one Kr atom on free-standing monolayer h-BN with a ten-atom hole (two fused rings) whose 8 rim atoms each carry one H, the relaxed defect's two sides differ, and one is called the upper, at the transition state for passing through by r²SCAN+rVV10 -> height above the sheet's mid-plane 0.17 Å, in-plane distance from the defect centre 0.16 Å, Bader effective charge of Kr 0.00 e, distance from the guest Kr to the nearest H atom in the sheet 2.60 Å, distance from the guest Kr to the nearest N atom in the sheet 3.31 Å, hole enlargement (displacement away from the guest in the sheet plane, averaged over the nearest atoms) 0.10 Å
one Ag atom on free-standing monolayer 1H-WSe2 with two neighbouring Se vacancies in the upper face, at the transition state for passing through by r²SCAN+rVV10 -> z (mid-plane of the sheet = 0) -1.69 Å, Q<sub>B</sub>(Ag) 0.06 e, Hirshfeld magnetic moment of Ag 0.04 μ_B, total magnetic moment 1 μ_B, closest Ag–Se distance 2.34 Å, closest Ag–W distance 2.61 Å
one W atom on free-standing monolayer 1H-WSe2 with a vacancy of one W and three of its Se neighbours (cut from the upper face), where it lands from above by r²SCAN+rVV10 (remark: this method missed its lab check) -> z (mid-plane of the sheet = 0) 0.19 Å
lone chromium atom on a free-standing one-layer 1T-SnS<sub>2</sub> membrane with one missing S atom in the top face, where it lands from above by r²SCAN+rVV10 (remark: this method missed its lab check) -> z (mid-plane of the sheet = 0) 0.87 Å
one Cr atom on free-standing monolayer 1H-WSe2 with one Se vacancy in the upper face, where it lands from above by r²SCAN+rVV10 (remark: this method missed its lab check) -> z (mid-plane of the sheet = 0) 2.04 Å
single Pd atom on free-standing 1L 1H-MoS<sub>2</sub> with one S vacancy in the upper face at ε = +4% (biaxial tension), where it lands from below by r²SCAN+rVV10 (remark: this method missed its lab check) -> z (mid-plane of the sheet = 0) -2.71 Å
Fe/1H-WS<sub>2</sub> monolayer with one upper-face S monovacancy (one Fe atom, no substrate), where it lands from above by r²SCAN+rVV10 (remark: this method missed its lab check) -> z (mid-plane of the sheet = 0) 1.83 Å
Cr adatom on a free-standing InSe monolayer containing a single top-layer Se vacancy, at the transition state for passing through by r²SCAN+rVV10 -> z (mid-plane of the sheet = 0) 1.76 Å, Q<sub>B</sub>(Cr) 0.69 e, Hirshfeld magnetic moment of Cr 3.89 μ_B, total magnetic moment 4 μ_B, closest Cr–Se distance 2.43 Å, closest Cr–In distance 2.70 Å
one Mg atom on a free-standing h-BN sheet, one layer thick, with a 21.8° grain boundary built from 5-7 dislocation cores with N-N bonds, at the transition state for passing through by r²SCAN+rVV10 (remark: the highest hop lies on one face, not in the crossing) -> z (mid-plane of the sheet = 0) 2.32 Å, Q<sub>B</sub>(Mg) 0.64 e, Hirshfeld magnetic moment of Mg 0.49 μ_B, total magnetic moment 0 μ_B, closest Mg–N distance 2.08 Å, deformation energy of the sheet 1.64 eV
free-standing monolayer h-BN with a Stone-Wales defect and one adsorbed Cr atom, where it lands from below by r²SCAN+rVV10 (remark: this method missed its lab check; the atom heals the defect) -> z (mid-plane of the sheet = 0) -2.55 Å
In adatom on a free-standing GaSe monolayer containing a single top-layer Se vacancy, where it lands from above by r²SCAN+rVV10 (remark: this method missed its lab check) -> z (mid-plane of the sheet = 0) 3.71 Å
lone tantalum atom on a free-standing one-layer 1T-ZrS<sub>2</sub> membrane with one missing S atom in the top face, where it lands from below by r²SCAN+rVV10 (remark: this method missed its lab check) -> z (mid-plane of the sheet = 0) -1.98 Å